Simulation summary

[LAK on r²SCAN geometries] amorphous In-Ga-Zn-O (In:Ga:Zn = 1:3:6), Ga atom (neighbours O at 1.81, 1.84, 1.87 and 1.87 Å; nearest metal Zn at 2.84 Å; 4.39 Å from the defect) at an O vacancy holding one H (charge 0; as H on metal; the missing O was bonded to 1 In, 1 Ga and 1 Zn; nearest metals Ga at 2.1 Å, Zn at 2.2 Å, In at 2.2 Å, Zn at 3.3 Å and Zn at 3.5 Å) (remark: a learned potential made the glass; it may ionize in a larger cell; this form is never the stable one in HSE06): s contribution to the local spin moment in the PAW sphere = 0.004 electrons, np↑ − np↓ within the atomic PAW sphere = 0.003 electrons, d-orbital spin population in the atom's PAW sphere = 0.001 electrons
[rev-vdW-DF2] reaction Si2Cl6* → 2 SiCl3* on Ni/Si-terminated NiSi(010) (axes b < a < c) (remark: this method missed its lab check; a lower path, on which other bonds change too, may exist; DFT didn't follow the whole path): intrinsic activation energy of the surface step, from the adsorbed reactant = 0.27 eV, transition-state energy referenced to the vapour-phase reactant = -0.27 eV
[DFT-HSE06] rock-salt MgO, complex of a substitutional aluminum impurity at the magnesium site and a substitutional fluorine impurity at the oxygen site, charge-state-specific ground-state geometry (remark: the pair may not be bound; not checked against measurements): change in defect formation energy at -1.5% volumetric strain under hydrostatic deformation, charge state +2, Fermi level at the VBM = 17 meV, change in defect formation energy at +1.5% volumetric strain under hydrostatic deformation, charge state +2, Fermi level at the VBM = -18 meV, E_f(ε) − E_f(0) for charge state q = +2 with EF at the VBM, biaxial strain ε = -2% in the (001) plane, most favorable orientation = 74 meV, E_f(ε) − E_f(0) for charge state q = +2 with EF at the VBM, biaxial strain ε = +2% in the (001) plane, most favorable orientation = -18 meV, strain-induced shift in formation energy for the lowest-energy defect orientation, uniaxial stress along [110], -1% strain, q = +2, EF = E_VBM = 62 meV, strain-induced shift in formation energy for the lowest-energy defect orientation, uniaxial stress along [110], +1% strain, q = +2, EF = E_VBM = 77 meV
[r²SCAN+rVV10] amorphous Al2O3 surface with OH at an areal density of 7.2 nm⁻², C atom (in a molecule with no bond to the surface; bonded to 2 H and 2 C; one of 2 alike) of intact adsorbed tricarbonyl(1,3-cyclohexadiene)ruthenium, surface coverage 0.90 nm⁻² (remark: one small patch, and a learned potential made the glass; the surface is metastable, as it has a lower form): minimum bond distance r_min(C–H) = 1.09 angstrom, C-H bond length (max) = 1.10 angstrom, smallest bond length d(C–C) = 1.51 angstrom, maximum C–C bond length = 1.53 angstrom, vertical position with respect to the top non-H surface atom prior to adsorption = 1.8 angstrom
[DFT-HSE06] wurtzite AlN, complex of a substitutional hafnium impurity at the aluminum site and a substitutional zinc impurity at the aluminum site, charge -1, spin 1/2, about Cs symmetry, nucleus: N with 4 Al at 1.87 to 1.90 Å, 3.66 Å from the atom with the most spin, mean of 2 alike (remark: the sign means little, as η is near 1): quadrupolar coupling constant CQ for nitrogen-14 = -0.12 MHz, EFG asymmetry (Vxx − Vyy)/Vzz = 0.99
[DD-PBE0 on HSE06 geometries] monoclinic ZrO2 in P21/c, Os on Zr's site, charge -1, spin 1/2, about C1 symmetry, nucleus: Zr with 7 O at 2.06 to 2.26 Å, 3.19 Å from the atom with the most spin (remark: hardly checked against measurements for such a metal; the isotropic part lacks core polarization): ⁹¹Zr anisotropic hyperfine coupling constant b (A∥ = a + 2b) = -0.62 MHz
[r²SCAN + one-dimensional multiphonon theory with HSE06 coupling] HfO4Zr in Pc, No. 7, substitutional tantalum impurity at the hafnium site, total magnetization (μB): 0 for q = +1, 1 for q = 0 (remark: from an extrapolated curve; near or past the s-wave limit, so it only shows fast capture; such values missed their lab check badly, and real capture can be far faster): σn (direct multiphonon, 300 K, q = +1) = 1.9e-13 cm²
[DFT-r2SCAN] IrSi in Pnma, No. 62, bromine interstitial defect, alternative low-energy Br site with 4 Ir + 5 Si neighbours, host Si/Ir atoms pushed off their lattice sites, 1.07 Å from the closest ideal Ir site: Bader charge on Br = -0.33 e, Br Bader volume = 18.3 Å³